Simulation summary

diffusion of the Al vacancy along the (112)[1-10] symmetric tilt grain boundary in θ-CuAl2 by PBEsol (remark: not checked against measurements) → segregation energy from the same defect in bulk CuAl2 (negative if bound) -1.42 eV